Simulation summary

Crystal; Space group; Theory; Calculated band gap [eV]
SrLaFeTiO6; F-43m; r²SCAN; 0.8